Zr3TiNb3N8 (space group R-3m), neutral vacant N site (6-fold site), 30-atom simulation cell by GGA-PBEsol (remark: doubtful: the cells may differ in a second way, such as a distortion that only some of them made, so their differences needn't come from the stated change) => density of states within about 0.4 eV of the Fermi level 0.352 states/eV per atom
RbMnSe2 (space group I-4m2), neutral vacant Rb site, 36-atom simulation cell by HISS => net spin moment of the cell 35 μB, largest spin moment on one atom 4.302 μB
SnGe14Si (space group R3m), neutral H interstitial, 48-atom cell by r²SCAN (remark: doubtful) => net spin moment of the cell 0.491 μB, largest spin moment on one atom 0.021 μB
Zr3NbC2N2 (space group P-6m2), Sb substitutional on Nb, 1 out of 4 by MS0 => density of states within about 0.4 eV of the Fermi level 0.316 states/eV per atom
Sr3Ga2GeSi (space group C2), As substitutional on Ge, 1 out of 5 by r²SCAN => substitution energy -0.74 eV
Ti2VO4(100) surface (space group Fdd2), 7.1-Å-thick slab by r²SCAN (remark: doubtful) => surface energy 1.39 J/m2
WRuCu2Al6(010) surface (space group Amm2), 6.4-Å-thick slab by GGA-PBEsol => surface energy 1.53 J/m2
Sr4Mg3Al (space group P4/mmm) by GGA-PBEsol => bulk modulus 23 GPa
Mg6ZnGa (space group Amm2), neutral vacant Zn site, 32-atom supercell, referenced to the pure elements by MS0 (remark: doubtful: it includes the strain energy of another functional's geometry) => formation energy 0.97 eV
beta1-Cu3Al (space group Fm-3m), Pb substituting for Al, 1 in 8 by PET-OMat-S (machine-learned potential) => substitution energy 2.11 eV
Fr2RbNbTe4 (space group I-42m), neutral Rb-on-Fr antisite, 32-atom cell, from the pure elements by r²SCAN => formation energy 0.01 eV
NiAl2O4 (nickel aluminate) (space group I41/amd), Mo substitutional on Al, 1 out of 8 by GGA-PBEsol (remark: doubtful) => lattice constant c 8.111 Å, mean distance from the doped site to its 6 nearest neighbours 2.046 Å, change in volume per atom 2.055 %
MgPd3Cu2, (10-10) surface slab, ~7 Å thick ({211} of the parent cubic lattice), outermost Cu replaced by Au by DFT-LDA => work function 5.30 eV
Y2Au3Ga4Al (space group C222) by vdW-DF3-opt2 => density of states within about 0.4 eV of the Fermi level 0.371 states/eV per atom
Pd3Cd4 (space group Immm) by PET-OMat-S (machine-learned potential) => volume 18.2 Å³/atom
ScCoGe (space group P-62m) by r²SCAN => density of states within about 0.2 eV of the Fermi level 0.448 states/eV per atom, shear modulus (Hill average) 83.22 GPa, Young's modulus (Hill average) 208.7 GPa, elastic constant C11 239.8 GPa, elastic constant C12 81.96 GPa, elastic constant C13 100.3 GPa
CaWO4 (space group I41/amd) by GGA-PBEsol => formation energy -2.65 eV/atom [experiment: CaWO4 (I41/a): formation enthalpy = -381.5 kcal/mol (298 K, hydrogen reduction equilibrium)]
MgHfAs2(11-20) surface (space group R3m), 9.5-Å-thick slab by r²SCAN => density of states within about 0.2 eV of the Fermi level 0.159 states/eV per atom
AgIn5 (space group P4/mmm), (110) surface, 9.2 Å film by GGA-PBEsol (remark: doubtful) => density of states within about 0.2 eV of the Fermi level 0.448 states/eV per atom
Sc4SSe5 (space group C2/m), P substituting for Se (site 1 of 3), 1 in 15 by HSE => density of states within about 0.4 eV of the Fermi level 0.118 states/eV per atom
RuRhPt2Al4 (space group P4mm), (110) surface, 8.7 Å film by HSE (remark: doubtful: it includes the strain energy of another functional's geometry) => surface energy 1.64 J/m2
Mg3WRh4 (space group I4/mmm) by MACE-MPA-0 (machine-learned potential) => formation energy -0.45 eV/atom
2H-MoSe2 (space group P63/mmc), Pd substituting for Mo, 1 in 8 by GGA-PBEsol => largest spin moment on one atom 0.000 μB
TiPd4 (space group I4/m) by GGA-PBEsol => bulk modulus 201 GPa